DFT results

regular Si atom (as a self-trapping site) near the interface of SiO2 on the polar faces of 4H-SiC (model 3), 2.6 Å inside the a-SiO2 layer, measured from interface 1 with the Si-face (0001) of 4H-SiC, site bonded to 4 O atoms | DFT-HSE06 (remark: one site in one model; shallow levels aren't counted) | charge state of lowest formation energy for E_F from E_v to E_c of 4H-SiC: 0.00 e
P-for-C substitution at a C dangling bond with three Si back-bonds near the Al2O3/4H-SiC(0001) interface, d = 1.1 Å into 4H-SiC, interface 2: Al2O3/C-face 4H-SiC(000-1) | HISS (remark: one site in one model; shallow levels aren't counted) | charge state of lowest formation energy for E_F from E_v to E_c of 4H-SiC: 0.00 e